With EAM (force field), we obtain for Ti3Cu2Al3 in P3m1 an atomic volume of 17.4 Å³ per atom.